Formula	Symmetry	Case	Functional	Remark	Result
Ag8Al	I4/mmm	-3% biaxial strain in the (110) plane	SevenNet-l3i5 (machine-learned potential)	-	total energy per atom referenced to zero strain 8.079 meV per atom; mean in-plane stress σ∥ (positive = tensile) -2.686 GPa
CaAs2	P21/m	-	PET-OMat-S (machine-learned potential)	without LO-TO splitting	highest phonon wavenumber at q = 0 (without LO–TO splitting) 227 cm-1